Q: What does r2SCAN+U give for YFeO4 (yttrium iron oxide) (space group I4_1/amd)?
A: The Curie–Weiss temperature is 135 K.